DFT results

formula; symmetry; case; method; average bond length from Pt to its 10 closest atoms [Å]
PdPtGe2; Pmc21; 1 + 1 superlattice; DFT (PBE); 2.770
Ni4PtGeSi2; Pmm2, orthorhombic; (2,2) superlattice; DFT (PBE); 2.609